Calculated properties

| crystal | space group | case | theory | result |
|---|---|---|---|---|
| rhombohedral Ge$_{2}$IrNi$_{6}$RuSi$_{6}$ | R3 | - | SevenNet-l3i5 (machine-learned potential) | formation energy -0.44 eV/atom |
| tetragonal dicobalt germanide | P4/nmm | (001)-oriented surface, 17.5 Å film | PBEsol | net magnetic moment μ 0.64 μB per atom |
| Cd5HgTe6 | R3 | neutral Te vacancy (site 3 of 4), 24-atom cell, from the pure elements | PBEsol | defect formation energy 2.15 eV |
| IrSn2 | Fm-3m | (311) surface, 7.7 Å film | r2SCAN | DOS within ~0.2 eV of E$_{F}$ 0.694 states/eV per atom |